Computed values

According to HSE06, Ti on Hf's site in a stack of monoclinic HfO2(010) between TiN(001) electrodes with 3.7 more O per nm² (10.6 Å from the electrode's outer plane at interface 2, in the monoclinic HfO2, at a site bonded to 7 O, 9.4×10¹³ per cm²) (remark: one site in one model; another charge is nearly as low) has a charge state of the defect when the electrode sets the Fermi level of -1 e, a Bader charge transfer from defect to electrode, in electrons gained by the electrode of -0.45, a length of the shortest bond formed by the Ti atom, with O of 2.01 angstrom and a Bader effective charge of the Ti atom (negative = electrons gained) of 2.10 e.